Computed values

Compound  Space group  System  Theory  Remark  Result
Ga3AlN2SbP  Cm  -  revTPSS  doubtful: it includes the strain energy of another functional's geometry  mixing enthalpy with respect to Cmm2 Ga₃AlN₂P₂ and Cmm2 Ga₃AlN₂Sb₂ 76.94 meV atom⁻¹
Ti2MoCu  P4/mmm  -  TM  -  ΔHf -0.11 eV atom⁻¹
Rb2Na2MgZn3As4  Fmm2  at 1.5 GPa  PBEsol  -  calculated smallest direct gap 0.419 eV
InScZnSSe₃  P1  -  LDA  -  atomic volume 25.0 Å^3/atom
In₂GaAsBi₂  I4̄m2  in the In₂GaAsSb₂ lattice  PBEsol  -  lowest optical phonon frequency at Γ (imaginary shown as negative) 16.31 cm^-1
IrGe₂  Pnnm  -  r²SCAN+rVV10  -  ΔHf -0.23 eV atom⁻¹
K2Bi2O2SSe  P4mm  -  PBEsol  -  electron effective mass m* 0.22 m₀
Pt₄SO₃  I4̄2m  -  rSCAN  -  DOS within ~0.4 eV of EF 0.169 states/eV per atom
MgCs₂I₃Br  Immm  -  r²SCAN  -  largest normal-mode wavenumber at the simulation cell's Brillouin-zone center 172.9 cm^-1; mixing enthalpy with respect to I4/mmm Cs₂MgBr₄ and I4/mmm Cs₂MgI₄ -6.189 meV atom⁻¹
Mg2STe  P3m1  +2.25% biaxial strain in the (0001) plane  HSE06  -  calculated energy gap 2.47 eV
AuMgCsS₂  Cmme  -  PET-OMat-S (machine-learned potential)  -  B0 19 GPa
Na₆OTe₂  P3̄m1  -  r²SCAN  -  lowest optical phonon frequency at Γ (imaginary shown as negative) 39.94 cm^-1; mean clamped-ion dielectric constant 4.332; n∞ (orientational average) 2.081; Δn (ne − no) 0.046
V₃MnP₂  I4mm  -  PET-OMat-S (machine-learned potential)  -  ΔHf -0.65 eV atom⁻¹
Hf₃S₄Se₂  P31m  -  rVV10  -  atomic volume 23.8 Å^3/atom
c-boron monoarsenide  -  applied [110]–[001] shear of +3.6%  GFN1-xTB (tight binding)  -  ΔE vs. the undeformed cell 8.125 meV atom⁻¹; shear stress 5.541 GPa
CaSrSb  I4/mmm  P = 8 GPa  MACE-MPA-0+D3(BJ) (machine-learned potential)  without LO-TO splitting  ω_max(Γ) 257 cm^-1